Computed values

## HfSnTe4 (space group P3m1), Al_Sn center, site fraction 1/4
PET-MAD-S 1.6 (machine-learned potential) results
remark: doubtful: it includes the strain energy of another functional's geometry
ΔE_sub: -0.62 eV

## Ag2HgSiS4 (space group Pmn2_1), Cu_Hg center, site fraction 1/4
r2SCAN results
ΔE_sub: 0.29 eV

## CsLi2BaBr5 (space group P4/mmm), Se_Br center (6-fold site), site fraction 1/20
PET-OMat-S (machine-learned potential) results
ΔE_sub: 2.69 eV

## In5Al3P7As (space group R3m), Sn_P center (site 6 of 7), site fraction 1/28
PBEsol results
ΔE_sub: 1.63 eV